Computed values

crystal & space group & theory & calculated smallest direct gap from G0W0 with spin-orbit coupling [eV] & calculated minimum direct gap minus fundamental gap from G0W0 with spin-orbit coupling [eV] \\
\hline
Na3OF & Pnma & G0W0 from r²SCAN & 4.71 & 0.00 \\
LiAl$_7$As$_6$S$_2$ & Pmc2$_1$, #26 & G0W0 from r²SCAN (with r²SCAN's spin-orbit coupling added) & 3.01 & 0.09 \\
Bi$_8$As$_{16}$O$_{35}$ & P1, #1 & G0W0 from r²SCAN (with r²SCAN's spin-orbit coupling added) & 3.17 & 0.02 \\
Y$_2$ZnSe$_4$ & Cmcm, #63 & G0W0 from r²SCAN (with r²SCAN's spin-orbit coupling added) & 3.00 & 0.32 \\
LiNbO3-type magnesium metatitanate & - & G0W0 from r²SCAN & 5.85 & 0.18 \\
α-quartz-type GaAsO4 & P3121 & G0W0 from r²SCAN (with r²SCAN's spin-orbit coupling added) & 6.73 & 0.09 \\
Zn$_2$In$_4$Se$_7$S & R3m, #160 & G0W0 from r²SCAN (with r²SCAN's spin-orbit coupling added) & 1.32 & 0.06 \\
tin(II) sulfide & I$\bar{4}$, #82 & G0W0 from r²SCAN (with r²SCAN's spin-orbit coupling added) & 1.84 & 0.00 \\
CsIn2SbSe2 & P-4m2 & G0W0 from r²SCAN (with r²SCAN's spin-orbit coupling added) & 1.00 & 0.00 \\
CdCN2 & R-3m & G0W0 from r²SCAN (with r²SCAN's spin-orbit coupling added) & 4.17 & 0.00 \\
PbAs$_2$O$_6$ & P2$_1$/m, #11 & G0W0 from r²SCAN (with r²SCAN's spin-orbit coupling added) & 5.47 & 0.17 \\
Ga$_2$Ge$_2$AsTe & P$\bar{3}$m1, #164 & G0W0 from r²SCAN (with r²SCAN's spin-orbit coupling added) & 0.73 & 0.02 \\
Ga$_2$GeSe$_4$ & P2$_1$, #4 & G0W0 from r²SCAN (with r²SCAN's spin-orbit coupling added) & 2.51 & 0.38 \\
ilmenite-type ZnSnO3 & R-3 & G0W0 from r²SCAN (with r²SCAN's spin-orbit coupling added) & 3.84 & 0.10 \\
trirutile-type Al$_2$TeO$_6$ & - & G0W0 from r²SCAN (with r²SCAN's spin-orbit coupling added) & 5.36 & 0.00 \\
HgAl$_2$SiAs$_4$ & I$\bar{4}$, #82 & G0W0 from r²SCAN (with r²SCAN's spin-orbit coupling added) & 1.53 & 0.00 \\
Ba$_3$HfO$_5$ & P4/mmm, #123 & G0W0 from r²SCAN (with r²SCAN's spin-orbit coupling added) & 4.52 & 0.02 \\
Al2SbAs & P3m1 & G0W0 from r²SCAN (with r²SCAN's spin-orbit coupling added) & 1.14 & 0.00 \\
HfGe$_2$O$_6$ & C2/c, #15 & G0W0 from r²SCAN (with r²SCAN's spin-orbit coupling added) & 6.98 & 0.03 \\
NiAs-type magnesium telluride & P6$_3$/mmc, #194 & G0W0 from r²SCAN (with r²SCAN's spin-orbit coupling added) & 3.16 & 1.33 \\
Li$_2$GaAlO$_4$ & R$\bar{3}$m, #166 & G0W0 from r²SCAN (with r²SCAN's spin-orbit coupling added) & 7.82 & 0.08 \\
Na5AlO4 & Pmmn & G0W0 from r²SCAN & 5.49 & 0.00 \\
zinc pyroarsenate & C2/c, #15 & G0W0 from r²SCAN (with r²SCAN's spin-orbit coupling added) & 5.08 & 0.00 \\
monocalcium aluminate & Fd$\bar{3}$m, #227 & G0W0 from r²SCAN & 7.48 & 0.33 \\
Na2GaAlTe4 & I-42m & G0W0 from r²SCAN (with r²SCAN's spin-orbit coupling added) & 1.97 & 0.20 \\
Ca$_3$GeSe$_2$S$_2$ & Cm, #8 & G0W0 from r²SCAN (with r²SCAN's spin-orbit coupling added) & 1.70 & 0.00 \\
Li$_2$BeZnGa$_2$As$_4$ & P$\bar{4}$m2, #115 & G0W0 from r²SCAN (with r²SCAN's spin-orbit coupling added) & 1.60 & 0.06 \\
Mg$_3$W$_4$Se$_4$S$_4$Cl$_6$ & P3, #143 & G0W0 from r²SCAN (with r²SCAN's spin-orbit coupling added) & 2.22 & 0.00 \\
Al$_2$GeS$_4$ & P$\bar{3}$m1, #164 & G0W0 from r²SCAN (with r²SCAN's spin-orbit coupling added) & 3.09 & 0.75 \\
langasite-type calcium gallogermanate & - & G0W0 from r²SCAN (with r²SCAN's spin-orbit coupling added) & 5.71 & 0.19 \\
Ba$_3$V$_6$O$_{17}$(O$_2$) & P1, #1 & G0W0 from r²SCAN (with r²SCAN's spin-orbit coupling added) & 3.94 & 0.00 \\
InSe$_3$ & P1, #1 & G0W0 from r²SCAN (with r²SCAN's spin-orbit coupling added) & 1.68 & 0.08 \\